Calculated properties

Zr6InAl in Pm-3, Ga substituting for Al, 1 in 4 / LDA / density of states within about 0.4 eV of the Fermi energy: 1.129 states/eV per atom
La₂Pd₄AgSi₃ in P4̄m2, tetragonal, gold-on-palladium substitution (site 2 of 3), on 1 of 16 sublattice sites / r²SCAN+SOC / density of states within about 0.4 eV of the Fermi energy: 0.516 states/eV per atom
YRhAl₅ in P4/mmm, tetragonal / HSE06 (remark: doubtful) / density of states within about 0.4 eV of the Fermi energy: 0.199 states/eV per atom
TiW in I4/mmm, Hf substituting for Ti (14-fold site), 1 in 16 / r2SCAN / density of states within about 0.4 eV of the Fermi energy: 1.268 states/eV per atom
ScZr₄Se₈ in R3̄m, rhombohedral / GFN1-xTB (tight binding) (remark: doubtful: it relaxed to a cell whose proportions differ from the given one's by over 8%) / density of states within about 0.4 eV of the Fermi energy: 2.991 states/eV per atom
Rh₄Cu₂Ag₃ in Immm, orthorhombic / PBEsol / density of states within about 0.4 eV of the Fermi energy: 1.188 states/eV per atom / mixing enthalpy with respect to I4/mmm Rh₄Cu₅ and I4/mmm Rh₄Ag₅: 34.86 meV per atom
MgInVCl₆ in P312, trigonal, neutral vanadium interstitial, supercell size: 27 atoms / r2SCAN / density of states within about 0.4 eV of the Fermi energy: 0.274 states/eV per atom / spin polarization P close to the Fermi level: 99.58 % / net spin magnetization integrated over the cell: 11 μ_B / highest spin moment of any atom: 2.440 μ_B
antiperovskite Co₃AlC, silicon-on-aluminum substitution, 25% Si doping / SOGGA / density of states within about 0.4 eV of the Fermi energy: 0.705 states/eV per atom
Ag₂Cu in P4/mmm, tetragonal, neutral silver-on-copper antisite defect, supercell size: 24 atoms / r²SCAN+D3(BJ) / density of states within about 0.4 eV of the Fermi energy: 0.255 states/eV per atom
W₂Cr₂CN₃ in P6̄m2, hexagonal, neutral vacancy on the carbon sublattice, supercell size: 32 atoms / TM / density of states within about 0.4 eV of the Fermi energy: 0.534 states/eV per atom
Ca2MgPd4Sb3 in P-4m2, Sr substituting for Ca, 1 in 8 / SG4 / density of states within about 0.4 eV of the Fermi energy: 0.471 states/eV per atom
Ni2ZnAl2 in P-3m1, neutral Ni vacancy, 30-atom cell / SCAN / density of states within about 0.4 eV of the Fermi energy: 0.403 states/eV per atom
In₅Bi₂Te in Fmm2, orthorhombic / r²SCAN+D3(BJ) / density of states within about 0.4 eV of the Fermi energy: 0.411 states/eV per atom
Sc₂TiNbGe₂ in P4̄m2, tetragonal, yttrium-on-scandium substitution, on 1 of 8 sublattice sites / HSE06 / density of states within about 0.4 eV of the Fermi energy: 0.529 states/eV per atom
Sr₁₀Si₁₀O in C2/m, monoclinic, barium-on-strontium substitution (14-fold site), on 1 of 20 sublattice sites / PBEsol / density of states within about 0.4 eV of the Fermi energy: 0.327 states/eV per atom
WMo₂C₃ in P6̄2m, hexagonal, neutral molybdenum-on-tungsten antisite defect, supercell size: 36 atoms / SCAN+rVV10 / density of states within about 0.4 eV of the Fermi energy: 0.198 states/eV per atom
Pt₂Ni₃Si₂ in C2/m, monoclinic / r2SCAN / density of states within about 0.4 eV of the Fermi energy: 0.510 states/eV per atom / G_VRH: 68.31 GPa / modulus of elasticity (Hill average): 186.0 GPa / VRH Poisson's ratio: 0.362 / polycrystalline longitudinal elastic wave velocity v_l: 5.129 km/s / shear sound speed (polycrystalline): 2.389 km/s
Ta₂RuAl₃ in P6₃/mmc, hexagonal / HSE06 / density of states within about 0.4 eV of the Fermi energy: 0.503 states/eV per atom
Y4CoCu3 in Pmm2 / HSE06 / density of states within about 0.4 eV of the Fermi energy: 0.642 states/eV per atom
UNi₄Al in F4̄3m, cubic / r2SCAN / density of states within about 0.4 eV of the Fermi energy: 1.510 states/eV per atom
V₆AlFeN₂ in Amm2, orthorhombic / PBEsol / density of states within about 0.4 eV of the Fermi energy: 0.887 states/eV per atom / G_VRH: 89.80 GPa / modulus of elasticity (Hill average): 237.8 GPa / ω_max(Γ) of the simulation cell: 647.4 1/cm / mixing enthalpy with respect to Cmcm V₃FeN and Cmcm V₃AlN: 10.10 meV per atom / VRH Poisson's ratio: 0.324
Ca₃Cu₂O₅ in Immm, orthorhombic / PBEsol+U / density of states within about 0.4 eV of the Fermi energy: 0.191 states/eV per atom
HfZr₂Ni₄Ge₂Si₂ in Immm, orthorhombic / AM05 / density of states within about 0.4 eV of the Fermi energy: 0.411 states/eV per atom
CsCl-type FeSi, copper-on-silicon substitution, on 1 of 16 sublattice sites / r²SCAN+rVV10 / density of states within about 0.4 eV of the Fermi energy: 0.229 states/eV per atom
Ti4AuSbN2 in P-6m2, neutral Sb vacancy, 32-atom cell / OFR2 / density of states within about 0.4 eV of the Fermi energy: 0.673 states/eV per atom
Ti6CSb in R-3, Sn substituting for Sb, 1 in 4 / PBEsol / density of states within about 0.4 eV of the Fermi energy: 0.885 states/eV per atom
TaMo₃Se₄Te₄ in P1, triclinic, neutral tellurium interstitial, supercell size: 24 atoms / rVV10 (remark: doubtful: the cells may differ in a second way, such as a distortion that only some of them made, so their differences needn't come from the stated change) / density of states within about 0.4 eV of the Fermi energy: 0.272 states/eV per atom
Pd₃S in Cmcm, orthorhombic, bromine-on-sulfur substitution, on 1 of 8 sublattice sites / HISS / density of states within about 0.4 eV of the Fermi energy: 0.291 states/eV per atom
Zr₈Ge₂C₃N₃ in P3̄m1, trigonal, neutral carbon-on-nitrogen antisite defect (site 2 of 2), supercell size: 48 atoms / r2SCAN / density of states within about 0.4 eV of the Fermi energy: 0.278 states/eV per atom
LaAl₂Si₂ in I4/mmm, tetragonal / WC / density of states within about 0.4 eV of the Fermi energy: 0.520 states/eV per atom
SrPd₄Ag in F4̄3m, cubic / r2SCAN / density of states within about 0.4 eV of the Fermi energy: 0.570 states/eV per atom
AlBiS₂ in C2/m, monoclinic / r2SCAN (remark: doubtful) / density of states within about 0.4 eV of the Fermi energy: 0.127 states/eV per atom